First-principles data

the hcp Ru(0001) / Os2Al3-type Os2Al3(110) junction, listed from the bottom up, matched at 15:3 surface cells, strained by up to 1.3%, each crystal's close-packed rows turned from the last one's by 26°
functional: r2SCAN
remark: an idealized interface
net sheet charge density of the lower Ru (Bader partitioning): -3.3 e/nm²
Q_Bader/A of the upper Os2Al3: 3.3 e/nm²

hcp Ru(0001) / about 10 Å of melt-quenched W5Si3 / hcp Ru(0001) junction, best of 3 small samples by total energy, bottom/middle/top order, close-packed rows ∥ close-packed rows
functional: r2SCAN
remark: a learned potential made the glass
net sheet charge density of the lower Ru (Bader partitioning): -3.5 e/nm²
electrons lost per unit area by the W5Si3 (Bader analysis, negative if gained): 7.4 e/nm²
electrons lost per unit area by the upper Ru (Bader analysis, negative if gained): -3.9 e/nm²

hcp Ru(0001) / about 10 Å of melt-quenched Ta3SiN2 / hcp Ru(0001) junction, best of 3 small samples by total energy, bottom/middle/top order, close-packed rows ∥ close-packed rows
functional: r2SCAN
remark: a learned potential made the glass
net sheet charge density of the lower Ru (Bader partitioning): -3.7 e/nm²
electrons lost per unit area by the Ta3SiN2 (Bader analysis, negative if gained): 7.8 e/nm²
electrons lost per unit area by the upper Ru (Bader analysis, negative if gained): -4.1 e/nm²

hcp Ru(0001) / Mo-terminated A15 Mo3Si(001) junction, bottom-to-top order, 15:4 surface-cell match, maximum strain 1.1%, 14° twist between close-packed rows of successive crystals
functional: r2SCAN
remark: an idealized interface
net sheet charge density of the lower Ru (Bader partitioning): -4.5 e/nm²
Q_Bader/A of the upper Mo3Si: 4.5 e/nm²